When Co3GaAl2 [P4/mmm] is calculated with DFT-HSE06, the DOS within ~0.2 eV of E_F is 0.225 states/eV per atom. When a film with its surfaces parallel to the (100) planes of SnZn2Sc2 (thickness ≈ 10 Å, indices referred to the ordered cell, Hf substituted for the outermost Sc) is calculated with v2-sregTM, the DOS within ~0.2 eV of E_F is 0.762 states/eV per atom. When a (010) slab of W2Ta2C3Si [C2/m] (slab thickness = 7.7 Å) is calculated with DFT-PBEsol, the DOS within ~0.2 eV of E_F is 0.468 states/eV per atom. When a (11-20) slab of NbCaB4 [P6/mmm] (slab thickness = 4.6 Å) is calculated with DFT-r2SCAN (remark: doubtful), the DOS within ~0.2 eV of E_F is 0.254 states/eV per atom. We ran r2SCAN+D3(BJ) on an atomically thin sheet of VHf3S4Se4 [Pm] (2 ML) (remark: doubtful) and found that its DOS within ~0.2 eV of E_F is 0.177 states/eV per atom. When a (11-20) slab of InZnZr4C2 [P-6m2] (slab thickness = 8.3 Å) is calculated with DFT-HSE06, the DOS within ~0.2 eV of E_F is 0.524 states/eV per atom. When a (10-10) slab of Ga3NiRh2Hf3 [P-62m] (slab thickness = 6.1 Å) is calculated with DFT-HSE06 (remark: doubtful), the DOS within ~0.2 eV of E_F is 0.635 states/eV per atom. When a (100) slab of Mo6Ti [Fmmm] (slab thickness = 4.7 Å) is calculated with r2SCAN+SOC, the DOS within ~0.2 eV of E_F is 0.911 states/eV per atom.